Task: estimate the ωB97M-V//ωB97X-D3(BJ) result for the gas-phase dissociation Ir(MeCp)(chd)⁺ → Ir(MeCp) + chd⁺ (chd: 1,3-cyclohexadiene) (remark: not checked against measurements).
Answer: dissociation energy at 0 K 6.11 eV